Simulation summary

With r2SCAN, we obtain for NbMoCN (R3m) a lattice constant a of 3.130 Å, a lattice constant c of 15.29 Å, a density of 8.248 g/cm³, a mean distance to the nearest neighbour of 2.140 Å, a shortest distance from C to its first shell of neighbours of 2.079 Å and a longest distance from C to its first shell of neighbours of 2.191 Å.

Calculations on Sr2CN2BrI (Cm) with r2SCAN yield a lattice constant a of 9.851 Å, a lattice constant b of 4.373 Å, a lattice constant c of 8.430 Å, a density of 3.882 g/cm³, a mean distance to the nearest neighbour of 2.196 Å and a β of the conventional cell of 96.20 °.

With r2SCAN, we obtain for Sc2InAl2N5 (R-3m) a lattice constant a of 3.082 Å, a lattice constant c of 37.84 Å, a density of 5.262 g/cm³ and a mean distance to the nearest neighbour of 2.152 Å.

Calculations on AlB<sub>4</sub>P<sub>3</sub>As<sub>2</sub> (R3m) with r2SCAN yield a lattice constant a of 3.395 Å, a lattice constant c of 42.41 Å, a density of 3.683 g/cm³, a mean distance to the nearest neighbour of 2.022 Å, a shortest distance from P to its first shell of neighbours of 1.955 Å and a longest distance from P to its first shell of neighbours of 2.056 Å.